Simulation summary

Crystal  Space group  Case  Functional  Result
AcCaSi₂  Amm2  -  r²SCAN  density 5.09 g/cm³; energy above competing phases 61 meV/atom; cohesive energy 4.34 eV/atom; states at Fermi level 0.62 per eV per atom
BiPd₆Mn₃  C2/m  (001)-oriented surface  RPBE  adsorption energy of H by RPBE -0.14 eV